First-principles data

compound; space group; functional; result
rubidium yttrium uranium sulfide Rb2Y2US6; C2/m, monoclinic; r²SCAN+rVV10; hole mass along the b-axis 39 m0
Y-Cu-Ga compound YCuGa4; Cmcm, orthorhombic; r2SCAN; "reflectance (λ = 450 nm) 66 %; reflectance (λ = 550 nm) 66 %; reflectance (λ = 633 nm) 66 %; reflectance (λ = 650 nm) 66 %"
C15H10O6Zn; P2/c, monoclinic; r²SCAN+rVV10; "hole mass along the b-axis 4.3 m0; hole effective mass along [001] 6.5 m0"
Cs3WCl2F6; C2/m, monoclinic; r²SCAN+U shifted to the HSE06 gap; "long-wavelength refractive index 1.52; electronic part of the relative permittivity (ε_el) 2.31; refractive index at 589 nm 1.54; static electronic birefringence 0.008; birefringence at 589 nm 0.009; direct absorption onset at α = 1 μm⁻¹ 5.18 eV"
Nb-Pd-Au compound Nb6Pd5Au; Immm, orthorhombic; r2SCAN; "Nb 4d orbital occupancy per atom 4.2; band center ε_4d − E_F of occupied Nb states -2.21 eV; Pd 4d orbital occupancy per atom 9.1; band center ε_4d − E_F of occupied Pd states -3.69 eV; Au 5d orbital occupancy per atom 9.5; band center ε_5d − E_F of occupied Au states -5.53 eV"
Sc-Pt-Al compound Sc6Pt5Al; P2/m, monoclinic; r2SCAN; "average QTAIM atomic volume of Sc 10.4 Å³; average QTAIM atomic volume of Pt 27.3 Å³; average QTAIM atomic volume of Al 17.6 Å³"
calcium nitride Ca2N; P-3m1, trigonal; r²SCAN+rVV10; "elastic constant C11 108 GPa; elastic constant C12 29.7 GPa; elastic constant C13 4.9 GPa; elastic constant C33 61.6 GPa; elastic constant C44 1.7 GPa; elastic constant C14 -1.4 GPa"
Y2PS; R-3m, rhombohedral; r2SCAN; average volume per atom 22.1 A^3/atom